First-principles data

Within r²SCAN ΔSCF on r²SCAN+rVV10 geometries, a surface Ru atom (bonded to H, 6 Al and 4 Ru; level with the adsorbate-free surface's top heavy atom; one of 2 alike) beside reacted B2H6 (split into B2H4 (on Ru) and 2 × H (on Ru)) on pristine RuAl(110) (coverage 1.00 per nm²) (remark: its lab check passed, but had no case like this; other products may be lower) is found to have a core-level Ru 3d5/2 binding-energy shift (relative to the substrate's own line) of -0.07 eV, an initial-state part of the Ru 3d5/2 shift (relative to the substrate's own line) of -0.04 eV and a final-state (screening) part of the Ru 3d5/2 shift (relative to the substrate's own line) of -0.03 eV.